Computed values

amorphous InGaZnO4 with 6.9 OH per nm², Si atom (in Cl4Si2; bonded to Cl and Si, and to 2 O of the surface) of the adsorbed product of the step O-H* + O-Si(SiCl3)Cl2* → (O)2Si(SiCl3)Cl* + HCl (earlier: Si2Cl6 binds at O-H and loses Cl as HCl; SiCl3 = trichlorosilyl), coverage 0.86 per nm² by r²SCAN on r²SCAN+rVV10 geometries (remark: one small patch, and a learned potential made the glass; the surface is metastable, as it has a lower form; the product may have lower forms) → Bader atomic charge q(Si) in the electronic ground state 2.57 e, Bader charge of Si with the core hole (hole charge included) 1.91 e, increase in the adsorbate's Bader electron population with the core hole (an overestimate of the charge transfer) 0.47
Si(100)-(2×1) slab, one OH plus one H per dimer, every OH on the same row side, after Cl substitution of 1.7 OH per square nanometre, removal of one surface atom as SiCl(g), 1.18 nm² cell by r²SCAN+rVV10 (remark: not checked against measurements; an upper bound) → ΔE_removal at the most favorable site found, with any ligands drawn from the surface 6.25 eV